Computed values

With BEEF-vdW, we obtain for Na2AgAsS4 [I-4] (remark: doubtful: the result may have an error that comes from the set-up or the analysis) a lowest ω$_{opt}$(Γ) (< 0 if imaginary) of -104.7 cm^-1.

With SevenNet-0 (machine-learned potential), we obtain for Bi$_{2}$Eu$_{3}$ [P-3m1, trigonal] a Voigt–Reuss–Hill shear modulus of 7.21 GPa, a VRH Young's modulus of 19.99 GPa, an elastic modulus C$_{11}$ of 40.14 GPa, an elastic modulus C$_{12}$ of 25.58 GPa, an elastic modulus C$_{13}$ of 23.65 GPa and an elastic modulus C$_{33}$ of 39.14 GPa.